DFT results

[optB86b-vdW] monoclinic RuOsO2Br4 (C2/m, #12): signed distance to the hull of all other phases (positive above) = -3 meV per atom, density of states at the Fermi level = 0.25 per eV per atom
[r2SCAN+D4] GeWO4 (Cc): signed distance to the hull of all other phases (positive above) = 62 meV per atom
[r2SCAN+rVV10] AuInSnTe4 (I-4): signed distance to the hull of all other phases (positive above) = 37 meV per atom
[r2SCAN] monoclinic Bi2CdS3Cl2 (C2/m, #12): signed distance to the hull of all other phases (positive above) = 56 meV per atom
[r2SCAN] Ti2AsN (P63/mmc): signed distance to the hull of all other phases (positive above) = 68 meV per atom, density of states at the Fermi level = 0.31 per eV per atom
[r2SCAN] LaAu (Pnma): signed distance to the hull of all other phases (positive above) = -73 meV per atom
[HSE06] Ca2(CN2)F2 (P21/m): signed distance to the hull of all other phases (positive above) = 37 meV per atom
[r2SCAN+rVV10] orthorhombic LiSbS2 (Fdd2, #43): signed distance to the hull of all other phases (positive above) = 15 meV per atom
[r2SCAN] Lu5YNiCu3 (P4mm): signed distance to the hull of all other phases (positive above) = 35 meV per atom, density of states at the Fermi level = 0.74 per eV per atom
[r2SCAN+rVV10] orthorhombic CsKCu2O2 (Amm2, #38): signed distance to the hull of all other phases (positive above) = 45 meV per atom
[r2SCAN] Li3PdTl2 (P4/mmm): signed distance to the hull of all other phases (positive above) = 36 meV per atom
[r2SCAN+rVV10] rhombohedral AuAlS2 (R-3m, #166): signed distance to the hull of all other phases (positive above) = -40 meV per atom
[r2SCAN+rVV10] monoclinic Pb2GeCl6 (P21/c, #14): signed distance to the hull of all other phases (positive above) = 22 meV per atom, E_coh = 3.29 eV atom⁻¹
[r2SCAN+rVV10] orthorhombic Cs2TiN2 (Ibam, #72): signed distance to the hull of all other phases (positive above) = 55 meV per atom
[r2SCAN] rhombohedral Tl3Sb (R-3c, #167): signed distance to the hull of all other phases (positive above) = 40 meV per atom, density of states at the Fermi level = 0.47 per eV per atom
[r2SCAN] triclinic lithium tungstate (P-1, #2): signed distance to the hull of all other phases (positive above) = 47 meV per atom
[r2SCAN] hexagonal MgGa2 (P-62m, #189): signed distance to the hull of all other phases (positive above) = 31 meV per atom
[r2SCAN+rVV10] monoclinic lanthanum sesquicarbide (C2/m, #12): signed distance to the hull of all other phases (positive above) = 18 meV per atom, density of states at the Fermi level = 0.44 per eV per atom
[r2SCAN+rVV10] monoclinic MgBe2Cl6 (C2/c, #15): signed distance to the hull of all other phases (positive above) = 40 meV per atom
[r2SCAN] Pt3GeSi5 (Imm2): signed distance to the hull of all other phases (positive above) = 65 meV per atom, density of states at the Fermi level = 0.26 per eV per atom
[r2SCAN+rVV10] orthorhombic YBC (Cmcm, #63): signed distance to the hull of all other phases (positive above) = 52 meV per atom, density of states at the Fermi level = 0.18 per eV per atom
[r2SCAN] cubic SrAuAl (P213, #198): signed distance to the hull of all other phases (positive above) = -17 meV per atom, density of states at the Fermi level = 0.25 per eV per atom
[r2SCAN+rVV10] tetragonal Na2AlBS4 (I-4, #82): signed distance to the hull of all other phases (positive above) = 45 meV per atom
[r2SCAN] trigonal dicalcium nitride (P-3m1, #164): signed distance to the hull of all other phases (positive above) = -77 meV per atom